When monoclinic BiAlO₃ in P2₁/c, No. 14 is calculated with HSE06, the calculated VBM–CBM gap is 4.15 eV.
When RuPdPt14 in P4/mmm is calculated with HSE06, the calculated VBM–CBM gap is 0.00 eV.
When MgSc4S5 in I4/m is calculated with HSE06, the calculated VBM–CBM gap is 0.00 eV.
We ran HSE06 on cubic Ca₂TiSiO₆ in Fm3̄m, No. 225 and found that its calculated VBM–CBM gap is 4.08 eV.
When hexagonal MgIn₅ in P6̄m2, No. 187 is calculated with r2SCAN, the calculated VBM–CBM gap is 0.00 eV.
When orthorhombic CoRh₃ in Imm2, No. 44 is calculated with HSE06, the calculated VBM–CBM gap is 0.00 eV.
When monoclinic CsRbBeI₄ in P2₁/m, No. 11 is calculated with HSE06, the calculated VBM–CBM gap is 5.03 eV.
When rhombohedral EuPdAu₄ in R3m, No. 160 is calculated with HSE06, the calculated VBM–CBM gap is 0.00 eV.
When tetragonal Ba₂PdAl₄Si₃ in P4̄m2, No. 115 is calculated with r2SCAN, the calculated VBM–CBM gap is 0.00 eV.
When Cs4Cu3F10 in C2 is calculated with HSE06, the calculated VBM–CBM gap is 4.45 eV.
When orthorhombic ZnMoTeO₆ in P2₁2₁2, No. 18 is calculated with HSE06, the calculated VBM–CBM gap is 4.13 eV.
When CsPuSnI6 in P312 is calculated with r2SCAN+U, the calculated VBM–CBM gap is 1.49 eV.
We ran HSE06 on monoclinic Ni₃Mn₃Te₂O₁₆ in Cm, No. 8 and found that its calculated VBM–CBM gap is 1.38 eV.
We ran HSE06 on tetragonal Ca₂TiO₄ in I4/mmm, No. 139 and found that its calculated VBM–CBM gap is 3.44 eV.
We ran r2SCAN+rVV10 on monoclinic K₃La₂YS₆ in C2/m, No. 12 and found that its calculated VBM–CBM gap is 2.86 eV.
We ran HSE06 on NaLiMgF4 in Imma and found that its calculated VBM–CBM gap is 8.81 eV.
We ran HSE06 on rhombohedral TlLaSe₂ in R3̄m, No. 166 and found that its calculated VBM–CBM gap is 2.08 eV.
We ran HSE06 on orthorhombic Na₃IrO₄ in Cmmm, No. 65 and found that its calculated VBM–CBM gap is 2.26 eV.
When monoclinic Mn₂OF₃ in C2/m, No. 12 is calculated with r2SCAN+U, the calculated VBM–CBM gap is 0.00 eV.
When ZnSnTeO6 in P-31c is calculated with HSE06, the calculated VBM–CBM gap is 2.52 eV.
When orthorhombic RaFe₂S₃ in Amm2, No. 38 is calculated with HSE06, the calculated VBM–CBM gap is 2.16 eV.
When cubic Fr₂TlGaCl₆ in Fm3̄m, No. 225 is calculated with HSE06, the calculated VBM–CBM gap is 3.29 eV.
When monoclinic CrPO₂ in P2/c, No. 13 is calculated with r2SCAN+U, the calculated VBM–CBM gap is 0.00 eV.
When monoclinic K₂CrHf₂Se₆ in C2/m, No. 12 is calculated with r2SCAN+rVV10, the calculated VBM–CBM gap is 0.37 eV.